DFT results

SiHF3* → SiF3* + H* on Ni/Si-terminated NiSi(111)
functional: harmonic transition-state theory on optB88-vdW//rev-vdW-DF2
remark: the same calculation in rev-vdW-DF2 missed its lab check on barriers
decadic logarithm of the forward rate coefficient in s⁻¹ at 200 °C: 7.0
decadic logarithm of the forward rate coefficient in s⁻¹ at 300 °C: 7.8
decadic logarithm of the forward rate coefficient in s⁻¹ at 400 °C: 8.3
log10 of the reverse reaction rate per site in s⁻¹ at unit coverages and 300 °C: -1.1
reactive sticking coefficient at 300 °C (log10): -4.9

amorphous Al2O3 with 7.2×10¹⁴ OH/cm², reaction O-[C3H9Si]* + MoO2Cl2 → O-MoOCl2(O[C3H9Si])* at a full inhibitor layer of chlorotrimethylsilane (bound by SiMe3Cl + H* → SiC3H9* + HCl; 2.7 per nm²), 1.11 nm² cell, gas at 10 Pa
functional: transition-state theory on optB88-vdW//r2SCAN+rVV10
remark: not checked against measurements; one patch of a glass that a learned potential made; the slab has a lower form; with estimated vibrations
log10 of the rate constant from the adsorbed state in s⁻¹ at 400 °C: 1.8

fluorinated monoclinic ZrO2(-111) surface at a F coverage of 18.0 nm⁻², reaction Zr(NMe2)3* + F* + Ga(NMe2)3(g) → Zr(NMe2)4* + GaF(NMe2)2(g) at a top Zr atom (originally bonded to already come out onto the surface, 6.4 Å from its site, and has 6 F), in a rebuilt form of the surface, 1.33 nm² cell
functional: r2SCAN+rVV10
remark: not checked against measurements; a state may be metastable; includes a rearrangement of the surface; the surface has many rebuilt forms, and lower ones may exist; the surface is metastable, as it has a lower form
reaction energy of the ligand uptake step: -0.08 eV

a-InGaZnO4 with OH coverage of 6.9 nm⁻², O atom (bonded to O and Ga of the surface) of adsorbed atomic O, coverage 0.86 per nm²
functional: r2SCAN ΔSCF on r2SCAN+rVV10 geometries
remark: its lab check passed, but had no case like this; one small patch, and a learned potential made the glass; the surface is metastable, as it has a lower form; a bond of the surface opens; less sure, as electrons probably drifted into a level that the hole pulls down
O 1s BE (vs. E_vac of the adsorbate-free surface, one-point calibration to experiment): 536.29 eV
binding energy offset of the oxygen 1s photoemission peak from the substrate's own peak: 1.75 eV
final-state contribution to the O 1s core-level shift relative to the substrate peak: 0.76 eV

w-AlN, N-site Se (Se_N), in its lowest form at each charge
functional: HSE
remark: not checked against measurements
trap level E_t − E_v (+1/0): 5.20 eV
∂(ε(+1/0) − E_VBM)/∂P: 15 meV/GPa
pressure coefficient of E_C − ε(+1/0): 29 meV/GPa

polar Pca2₁ ZrO2 containing La on 12.5% of cation sites together with compensating O-site vacancies on 3.12% of O sites, stress-free, one quasi-random Zr28La4O62 cell, single domain, axis 1 the long one and 3 along the polarization as counted from fluorite
functional: r2SCAN+rVV10
remark: not checked against measurements; the polar phase is strongly distorted
elastic stiffness coefficient c44 (Voigt notation): 68 GPa
elastic stiffness coefficient c55 (Voigt notation): 59 GPa
elastic stiffness coefficient c66 (Voigt notation): 77 GPa

Ti-substituted Pca2₁ ZrO2, 12.5% of cation sites, (111) film at 0% biaxial strain, one quasi-random Zr28Ti4O64 cell
functional: r2SCAN+rVV10
Bader charge of Ti (average): 2.36 e
Bader charge of Zr (average): 2.69 e
Bader charge of O (average): -1.32 e

[ZnF(OH)(H2O)3]⁰(aq), trigonal bipyramidal, singlet
functional: B3LYP-D4/C-PCM with 12 explicit outer waters
mean length of the Zn–F bonds: 1.997 Å
Zn–O(H) bond length (avg.): 1.946 Å
average zinc–water bond length: 2.144 Å
number of H-bonds donated by the solute to the outer waters: 5
number of hydrogen bonds donated to the solute by outer-shell water molecules: 7

HfSiO4 (I41/amd), Sb on Si's site
functional: DD-RSH-CAM
remark: a charge may not be stable; this method missed its lab check on levels
0–0 transition energy for hole capture starting from charge state 0: 5.14 eV
E_rel (h⁺ capture at q = 0): 1.90 eV
average phonon energy for hole capture in charge state 0: 62 meV
lower limit on the Huang–Rhys factor for hole capture by a center of charge 0: 30.7
crossing-point barrier for nonradiative multiphonon hole capture by the center in charge state 0: 1.39 eV
peak emission energy E_em for hole capture at charge 0 (if radiative): 3.24 eV

ordered Sc0.125Al0.875N (Cm, no. 8), Sc-site Be (Be_Sc), an ordered alloy, with the pure elements as reservoirs
functional: r2SCAN with HSE06 band edges
remark: not checked against measurements
formation energy (E_F = E_g/2): 1.75 eV
thermodynamically stable charge state at E_F = E_VBM + E_g/2: -1 e

gaseous InCl2(NHtBu)⁻, doublet, anion of: (tert-butylamido)dichloroindium
functional: ωB97X-D3(BJ)
maximum Hirshfeld spin population on a single Cl atom: 0.10
Hirshfeld spin population on the tert-butylamido ligand: 0.11

Ru(0001)-(2×2) with 0.25 ML of O in hcp sites, O atom (bonded to C, and to Ru of the surface) of intact adsorbed tBuCOOH, coverage 0.99 per nm²
functional: PBEsol ΔSCF on r2SCAN+rVV10 geometries
remark: its lab check passed, but had no case like this
O 1s core-electron binding energy (CEBE) from E_F on a scale anchored to one measured line: 532.08 eV

clean Si(001)-(2×1) surface, ε_xx = ε_yy = −1.5%, reaction Ge (second layer) + Si (top layer) → Ge (top layer) + Si (second layer) (direct exchange between the top two layers; the two bonded atoms swap places directly, with no adatom or vacancy to help), 2.29 nm² cell
functional: rev-vdW-DF2//r2SCAN+rVV10
remark: not checked against measurements; a bare dimer is flat rather than buckled in some state; its electronic state is in doubt
activation barrier: 1.24 eV
activation energy of the reverse reaction: 1.46 eV

(101) face of alpha-cristobalite SiO2 carrying 4.9 hydroxyls per square nanometre as single silanols, surface O atom (bonded to Si, and to Si of the adsorbate; 0.1 Å above the adsorbate-free surface's top heavy atom) beside the adsorbed product of the step O-SiMe2(NMe2)* + H2O → O-SiMe(NMe2)(OH)* + CH4 (earlier: SiMe2(NMe2)2 binds at O-H and loses NMe2 as HNMe2), coverage 0.61 per nm²
functional: r2SCAN on r2SCAN+rVV10 geometries
remark: the product may have lower forms
ground-state QTAIM charge of O: -1.63 e
final-state Bader charge of O, including the core-hole charge: -0.91 e

an isolated pair of neutral S atoms, lowest electronic state found, classical scattering by the repulsive part of the potential, by centre-of-mass energy
functional: scalar-relativistic MP2
remark: not checked against measurements
transport cross-section σ_tr at E = 100 eV: 3.18 Å²
transport cross-section σ_tr at E = 300 eV: 1.76 Å²
transport cross-section σ_tr at E = 1000 eV: 0.773 Å²
transport cross-section σ_tr at E = 3000 eV: 0.327 Å²

ZrO2:K (6.25 cat%) in the monoclinic P21/c phase with compensating V_O on 4.69% of sites, stress-free, one quasi-random Zr30K2O61 cell
functional: HSE
remark: not checked against measurements
mean electronic dielectric constant: 4.36